Simulation summary

[GGA-PBEsol] monoclinic Fe3Ni3C2 [C2, No. 5], -1.5% axial strain in the [001] direction: longest distance from Fe to its first shell of neighbours = 1.885 Å, mean transverse strain = 0.529 %
[MACE-MPA-0 (machine-learned potential)] TaW5N6 [C2/m] (remark: without LO-TO splitting): top optical phonon = 577 cm-1